First-principles data

- Zn2Hg4CdBeTe8 (space group Cm), under 2 GPa: rSCAN calculated direct gap Eg,dir 0.448 eV
- InGeP (space group P3m1), (0001) in-plane biaxial strain of +1.5%: B1WC calculated direct gap Eg,dir 0.623 eV